We ran SevenNet-0 (machine-learned potential) on SrBaCs2Te2F2 (P4mm) and found that its enthalpy of formation is -2.1 eV per atom.

When a neutral Y-on-Lu antisite in La2YLuO6 (P21/c) (40-atom cell, from the pure elements) is calculated with SevenNet-l3i5 (machine-learned potential), the formation energy is 0.5 eV.